Task: estimate the HSE06 hybrid DFT result for Ba2RuO5 (I4mm).
Answer: theoretical least direct gap 2.30 eV and theoretical band gap with spin-orbit coupling 1.99 eV

Q: What does HSE06 hybrid DFT give for RuSeS (Pmn21)?
A: The theoretical least direct gap is 2.09 eV and the theoretical band gap with spin-orbit coupling is 1.51 eV.

Task: estimate the r2SCAN+rVV10 result for CoAl2Se4 (R-3m).
Answer: theoretical least direct gap 0.60 eV

Task: estimate the HSE06 hybrid DFT result for LiMgBrCl2 (P21/m).
Answer: theoretical least direct gap 6.30 eV, theoretical band gap with spin-orbit coupling 6.17 eV and theoretical least direct gap with spin-orbit coupling 6.17 eV

Q: What does HSE06 hybrid DFT give for strontium pyrovanadate (P-1)?
A: The theoretical least direct gap is 4.55 eV and the theoretical band gap with spin-orbit coupling is 4.52 eV.

Task: estimate the HSE06 hybrid DFT result for Ba2Mn(AsO4)2 (P21/c).
Answer: theoretical least direct gap 4.07 eV

Task: estimate the HSE06 hybrid DFT result for BiCuGe2S6 (C2/c).
Answer: theoretical least direct gap 1.99 eV, theoretical band gap with spin-orbit coupling 1.40 eV and theoretical least direct gap with spin-orbit coupling 1.53 eV

Task: estimate the HSE06 hybrid DFT result for Ca2FeWO6 (P-1).
Answer: theoretical least direct gap 2.06 eV and theoretical band gap with spin-orbit coupling 1.94 eV

Q: What does GW (G0W0@r2SCAN) give for orthorhombic zinc silicon nitride (Pna21)?
A: The theoretical least direct gap is 5.55 eV, the quasiparticle weight at valence top is 0.80, the quasiparticle weight at conduction bottom is 0.83, the theoretical band gap with spin-orbit coupling is 5.23 eV and the theoretical least direct gap with spin-orbit coupling is 5.55 eV.

Q: What does r2SCAN meta-GGA give for Sr2BiSbO6 (P21/c)?
A: The theoretical least direct gap is 3.28 eV and the theoretical band gap with spin-orbit coupling is 2.25 eV.

Task: estimate the HSE06 hybrid DFT result for Ba3Bi2O (Pbam).
Answer: theoretical least direct gap 0.71 eV, theoretical band gap with spin-orbit coupling 0.38 eV and theoretical least direct gap with spin-orbit coupling 0.53 eV

Q: What does HSE06 hybrid DFT give for KLiTcF6 (P-31c)?
A: The theoretical least direct gap is 5.86 eV.